1. SrPd$_2$GaP (I4mm): SevenNet-l3i5 (machine-learned potential) lowest ω$_{opt}$(Γ) (< 0 if imaginary) 70.30 cm⁻¹
2. Cs$_2$KIrO$_6$ (Fm-3m): MACE-MPA-0 (machine-learned potential) lowest ω$_{opt}$(Γ) (< 0 if imaginary) 26.35 cm⁻¹
3. MgSc$_2$GeO$_6$ (R3): GGA-PBEsol lowest ω$_{opt}$(Γ) (< 0 if imaginary) 203.1 cm⁻¹, mean high-frequency relative permittivity 4.328, long-wavelength refractive index n$_∞$ averaged over polarisation directions 2.080, linear birefringence (e-ray index minus o-ray index) -0.058
4. SrAuGe$_3$ (I4mm): r²SCAN lowest ω$_{opt}$(Γ) (< 0 if imaginary) 72.81 cm⁻¹